HfO4Si (Fmmm, no. 69) (at the lattice parameters of TiSiO4) was studied in DFT (PBEsol), where its computed direct band gap equals 4.456 eV.

Within PBE+D3(BJ), N2SiZn (R3m, no. 160) ((0001)-plane biaxial strain: +1.6%) is found to have a perpendicular strain ε_⊥ along the (0001) normal of -0.780 %.